Simulation summary

formula; space group; case; theory; absorption cross-section at the first Cr K-edge peak with a full core hole [Mb]
Pr3Lu3CrSbTe; P-6, hexagonal; element: Cr, hole: whole; r2SCAN, with a whole hole; 0.0267